Q: What does r2SCAN+U+rVV10 give for RbPuTiCl6 (space group No. 15)?
A: The absolute value of the spin moment μ_S at the Pu site (SOC included) is 4.61 μ_B, the absolute value of the spin moment μ_S at the Ti site (SOC included) is 1.51 μ_B and the total spin magnetization with SOC is 6.85 μB per formula unit.

Task: estimate the r2SCAN result for NiPd2Ga8 (space group No. 12).
Answer: main component V_zz of the EFG tensor at Ni 1.60 ×10²¹ V/m², η of the EFG at Ni 0.82, size of the Ni NMR quadrupolar coupling C_Q 6.25 MHz, highest nuclear quadrupole resonance frequency of nickel 3.46 MHz, main component V_zz of the EFG tensor at Pd 1.68 ×10²¹ V/m² and η of the EFG at Pd 0.79

Task: estimate the r2SCAN+rVV10 result for C4H14Ga2N2Se5 (space group No. 15).
Answer: electron DOS mass m_de 4.3 mₑ, conduction-band effective DOS at 300 K 2.2e+20 cm⁻³, CB1–CB2 separation 0.97 eV, hole mass 3.9 mₑ, m*_DOS,h 5.1 mₑ and effective density of states in the valence band at 300 K 2.9e+20 cm⁻³

Task: estimate the r2SCAN result for Tb4Ni13C4 (space group No. 65).
Answer: unscreened Drude plasma energy 2.09 eV, minimum unscreened ħω_p over polarizations 1.88 eV, lowest plasmon excitation energy 13.91 eV, plasmonic FOM (−Re ε/Im ε) at 633 nm 0.07, solar absorptance at zero transmittance 44 % and luminous transmittance T_lum for a 10 nm thin film 27 %